Simulation summary

We ran r²SCAN+U on Fe$_5$K$_2$O$_8$ (No. 147) and found that its formation energy is -1.6 eV per atom. We ran r2SCAN on CaNaCsSiO$_4$ (No. 82) and found that its formation energy is -2.6 eV per atom. When VKBr$_3$ (No. 167) is calculated with r²SCAN+U+rVV10, the formation energy is -1.5 eV per atom. When Tc$_2$VO$_8$ (No. 12) is calculated with r²SCAN+rVV10, the formation energy is -1.8 eV per atom. We ran r²SCAN+D4 on TaAsF$_8$ (No. 1) and found that its formation energy is -3.0 eV per atom. We ran r2SCAN on Sr2CaMoO6 (Pmmn) and found that its formation energy is -2.9 eV per atom. When sodium metaborate (No. 14) is calculated with PBEsol, the formation energy is -2.3 eV per atom. When NaBO2 (R-3c) is measured, the formation enthalpy is -977 kJ/mol (298 K). When Ni$_2$La$_2$Cl (No. 187) is calculated with r²SCAN+rVV10, the formation energy is -1.0 eV per atom. We ran r2SCAN on Ti$_2$O$_3$Cl$_2$ (No. 199) and found that its formation energy is -2.7 eV per atom. We ran HSE06 on potassium sulfate (No. 186) and found that its formation energy is -1.9 eV per atom. Experimentally, K2SO4 (II, Pnma) has a formation enthalpy of -342.66 kcal/mol (298 K). When Ca3Cu3ZnAl (Cmc21) is calculated with r2SCAN, the formation energy is -0.2 eV per atom. When BaRa$_2$Na$_3$P$_3$ (No. 193) is calculated with r²SCAN+rVV10, the formation energy is -0.9 eV per atom.